DFT results

When a (10-10) slab of rhombohedral IrAlF6 (space group R-3, rhombohedral) (film 4.3 angstroms in thickness) is calculated with PET-MAD-S 1.6 (machine-learned potential), the surface energy is 0.84 J/m².
We ran GAM on a (110) slab of cubic K2GeF6 (film 8.7 angstroms in thickness) (remark: doubtful: it includes the strain energy of another functional's geometry) and found that its surface energy is 0.17 J/m².
We ran DFT-LDA on the (001) surface of Pt6Pd5Ga (space group Immm) (11.7 Å film) (remark: doubtful: it includes the strain energy of another functional's geometry) and found that its surface energy is 2.43 J/m².
When the (101) surface of Cr2B (space group I4/mcm) (9.8 Å film) is calculated with HSE06 hybrid DFT (remark: doubtful: it includes the strain energy of another functional's geometry), the surface energy is 3.74 J/m².
When a (100) slab of orthorhombic CaMg5Ag2 (space group Immm, orthorhombic) (film 7.2 angstroms in thickness) is calculated with AM05 (remark: doubtful: it includes the strain energy of another functional's geometry), the surface energy is 0.92 J/m².
When the (010) surface of IrP2 (space group P21/c) (14.5 Å film) is calculated with DFT (PBEsol), the surface energy is 2.00 J/m².
When the (10-10) surface of Y3Ag3Si2Ge (space group P-62m) (6.0 Å film) is calculated with MS-PBEl (remark: doubtful: it includes the strain energy of another functional's geometry), the surface energy is 1.48 J/m².
We ran HSE06 hybrid DFT on a (110) slab of tetragonal ordered Zr0.8Ti0.2C (space group I4/mmm, tetragonal) (film 6.9 angstroms in thickness) (remark: doubtful: it includes the strain energy of another functional's geometry) and found that its surface energy is 1.67 J/m².